When the reaction O-SiH2(NEt2)* → O-SiH3* + EtN=CHMe (β-hydride elimination; following O-H* + SiH2(NEt2)2 → O-SiH2(NEt2)* + HNEt2; the grafted Si is bonded to one O of the surface) on hydroxylated α-cristobalite SiO2(101) with 4.9 single silanols per nm² (periodic surface cell, 1.63 nm²) is calculated with transition-state theory on ωB97M-V//r2SCAN+rVV10 with a CCSD(T) cluster correction (remark: not checked against measurements; a lower path may exist), the log10 of the rate constant in s⁻¹ at 100 °C is -26.2, the log10 of the rate constant in s⁻¹ at 200 °C is -18.0, the log10 of the rate constant in s⁻¹ at 300 °C is -12.6 and the log10 of the rate constant in s⁻¹ at 400 °C is -8.9. We ran r2SCAN+rVV10//rev-vdW-DF2 on the decomposition of surface-bound CH2C(O)O to surface-bound CHC(O)O and hydrogen adatom on Ru(10-11) (remark: the same calculation in rev-vdW-DF2 missed its lab check) and found that its intrinsic activation energy of the surface step, from the adsorbed reactant is 0.81 eV. When the reaction HfBr2* + 2 F* → Hf vacancy + HfF2Br2(g) at a top Hf atom (originally bonded to 6 F) on amorphous HfOF2 (1.39 nm^2 surface supercell) is calculated with ωB97M-V//r2SCAN+rVV10 (remark: not checked against measurements; one site of one small amorphous model), the desorption energy (E_des) of the etch product is 3.08 eV. When an N atom (bonded to 2 C and Sn, and to Rh of the surface; one of 2 alike) of intact adsorbed Sn(NMe2)4 on clean Rh(111) (areal coverage of 1.01 per square nanometer) is calculated with RPBE ΔSCF on r2SCAN+rVV10 geometries (remark: its lab check passed, but had no case like this; partly dissociated, with a bond stretched by over 18%; at best metastable, as a reacted form is lower), the N 1s binding energy (referenced to the Fermi level, calibrated to one measured line) is 397.62 eV. When In migration by the vacancy mechanism in NiAl (Pm-3m) (on Al's site, paired with a vacancy of Al, rich limits set by the pure elements or spontaneous vacancies, ignoring other compounds) is calculated with DFT (r2SCAN) (remark: this method missed its lab check; an upper bound; diffusion in real samples may be far faster), the activation energy of diffusion with equilibrium vacancies, Ni-rich is 2.83 eV and the activation energy of diffusion with equilibrium vacancies, Al-rich is 3.88 eV. We ran HSE06 on r2SCAN geometries on a Zn atom (bonded to 4 O at 1.94 to 1.99 Å) in amorphous In-Ga-Zn oxide (In:Ga:Zn = 5:1:6) (defect-free, quenched sample 2) (remark: such values missed their lab check; a learned potential made the glass) and found that its ⁶⁷Zn quadrupole coupling constant (C_Q) is 17.7 MHz. When interstitial Ir in amorphous Ta39Al14N47 (relaxed from the largest voids, site-averaged) is calculated with DFT (r2SCAN) (remark: a learned potential made the glass), the QB(Ir), relaxed site is -1.38 e, the volume enclosed by the zero-flux surfaces around Ir at its equilibrium site is 21.9 Å^3, the on-site magnetic moment of iridium in its relaxed configuration is 0.0 μ_B and the nearest-neighbor distance of Ir in the relaxed structure is 2.15 Å. When a Hf atom (bonded to 4 Br, and to N of the surface) of intact adsorbed HfBr4 on clean TiN(100) slab (areal coverage of 0.86 per square nanometer) is calculated with PBEsol ΔSCF on r2SCAN+rVV10 geometries (remark: not checked against measurements; less sure for a transition metal in a compound), the Hf 4f7/2 binding energy shift relative to Hf bonded to 4 Br in gas-phase HfBr4, with the work function of the adsorbate-free surface added is -4.91 eV. When regular O atom near the a-HfO2/a-InGaZnO4 interface (0.8 Å into the amorphous HfO2 from interface 1, total charge +1, reaction: O-H → H on another O, sought towards the channel's middle) is calculated with r2SCAN + transition-state theory with a kT/h prefactor (remark: one path at one site in one model; the products have a lower arrangement; not checked against measurements), the log10(k_reverse [s⁻¹]) at 125 °C, incl. ZPE is 7.4 and the log10(k_reverse [s⁻¹]) at 400 °C, incl. ZPE is 9.9. When a surface Zr atom (bonded to 5 O, and to F of the adsorbate; 1.4 Å below the adsorbate-free surface's top heavy atom) beside reacted XeF2 (split into Xe (on Zr) and 2 × F (on Zr)) on bare monoclinic ZrO2(-111) (coverage 0.75 per nm²) is calculated with r2SCAN ΔSCF on r2SCAN+rVV10 geometries (remark: its lab check passed, but had no case like this; its calibration, in a metal, may not carry over; other products may be lower; less sure for a transition metal in a compound), the EB(Zr 3d5/2) (adsorbate-free surface E_vac = 0, calibrated to one experimental line) is 186.83 eV. We ran ωB97M-V/C-PCM//B3LYP-D4 on the aqueous HCl + Zr(OH)3(OHf(OH)3) reaction that gives HfCl(OH)3 + Zr(OH)4 (undissociated species, c = 1 mol/L, pure H2O as implicit solvent only) (remark: checked against only a few measurements) and found that its change in Gibbs energy on reaction at 25 °C is -41.7 kJ/mol. We ran DFT (PBEsol) on the band of the bend of SiH bonded to Ge and two Si (2 modes per cell) at the reacting site before the step Cl* + H* → HCl(g) (at two bonded surface atoms (Ge-Cl and Ge-H)) on Si(110) slab with H atoms on the remaining surface sites (supercell cross-section 1.3 nm²) (remark: not checked against measurements; rough, from few k-points) and found that its IR intensity per cell summed over both in-plane directions is 660 km/mol.